Simulation summary

CeF₅K (No. 71) by r²SCAN -> electrons per atom (filled shells, F 2p) 5.5, band centre from the valence band top (filled shells, F 2p) -1.03 eV
Ba₃O₉PaPb₂ (No. 164) by r²SCAN -> electrons per atom (filled shells, Ba 5p) 5.9, band centre from the Fermi level (filled shells, Ba 5p) -13.55 eV, electrons per atom (filled shells, Pb 6s) 1.1, band centre from the Fermi level (filled shells, Pb 6s) -7.92 eV, electrons per atom (filled shells, Pb 6p) 0.9, band centre from the Fermi level (filled shells, Pb 6p) -5.20 eV
Ca₂CoGe₄Ir₃ (No. 115) by r²SCAN -> electrons per atom (filled shells, Ge 4p) 3.0, band centre from the Fermi level (filled shells, Ge 4p) -4.01 eV
F₁₂KLi₃Mn₄ (No. 204) by r²SCAN+U -> electrons per atom (filled shells, K 3p) 6.0, band centre from the valence band top (filled shells, K 3p) -12.19 eV, electrons per atom (filled shells, Mn 3d) 5.1, band centre from the valence band top (filled shells, Mn 3d) -1.56 eV, electrons per atom (filled shells, F 2p) 5.8, band centre from the valence band top (filled shells, F 2p) -4.16 eV
FHNaO₄PSn (No. 62) by r²SCAN+rVV10 -> electrons per atom (filled shells, P 3p) 1.1, band centre from the valence band top (filled shells, P 3p) -6.19 eV, electrons per atom (filled shells, O 2p) 5.0, band centre from the valence band top (filled shells, O 2p) -4.01 eV, electrons per atom (filled shells, F 2p) 5.7, band centre from the valence band top (filled shells, F 2p) -3.93 eV
AlLa₃MgO₈Sr (No. 38) by r²SCAN -> electrons per atom (filled shells, La 5d) 1.2, band centre from the valence band top (filled shells, La 5d) -2.16 eV, electrons per atom (filled shells, La 4f) 0.2, band centre from the valence band top (filled shells, La 4f) -1.37 eV, electrons per atom (filled shells, Al 3p) 0.6, band centre from the valence band top (filled shells, Al 3p) -3.20 eV
Cr₂RuV₃ (No. 123) by r²SCAN -> electrons per atom (filled shells, V 3d) 3.8, band centre from the Fermi level (filled shells, V 3d) -2.01 eV, electrons per atom (filled shells, Cr 3d) 5.2, band centre from the Fermi level (filled shells, Cr 3d) -1.80 eV, electrons per atom (filled shells, Ru 4d) 7.3, band centre from the Fermi level (filled shells, Ru 4d) -3.34 eV
PdAsO₄·H₂O (No. 15) by r²SCAN -> electrons per atom (filled shells, Pd 4d) 8.1, band centre from the valence band top (filled shells, Pd 4d) -2.88 eV, electrons per atom (filled shells, H 1s) 0.4, band centre from the valence band top (filled shells, H 1s) -7.96 eV, electrons per atom (filled shells, As 4s) 0.5, band centre from the valence band top (filled shells, As 4s) -9.40 eV
C₂InMgTi₄ (No. 187) by r²SCAN -> electrons per atom (filled shells, Ti 3d) 2.8, band centre from the Fermi level (filled shells, Ti 3d) -2.06 eV, electrons per atom (filled shells, In 5s) 1.2, band centre from the Fermi level (filled shells, In 5s) -5.46 eV, electrons per atom (filled shells, In 5p) 2.3, band centre from the Fermi level (filled shells, In 5p) -2.87 eV
AlB₂Fe₅Nb₂ (No. 127) by r²SCAN -> electrons per atom (filled shells, Nb 4d) 4.2, band centre from the Fermi level (filled shells, Nb 4d) -3.07 eV, electrons per atom (filled shells, Fe 3d) 6.9, band centre from the Fermi level (filled shells, Fe 3d) -2.03 eV, electrons per atom (filled shells, Al 3p) 2.4, band centre from the Fermi level (filled shells, Al 3p) -3.53 eV
3R-GaSe by r²SCAN+rVV10 -> electrons per atom (filled shells, Ga 4s) 1.1, band centre from the valence band top (filled shells, Ga 4s) -6.90 eV, electrons per atom (filled shells, Ga 4p) 1.8, electrons per atom (filled shells, Se 4p) 4.4, band centre from the valence band top (filled shells, Se 4p) -3.31 eV
Hf₃Mn (No. 71) by r²SCAN -> electrons per atom (filled shells, Hf 5d) 3.1, band centre from the Fermi level (filled shells, Hf 5d) -1.86 eV, electrons per atom (filled shells, Mn 3d) 6.0, band centre from the Fermi level (filled shells, Mn 3d) -1.29 eV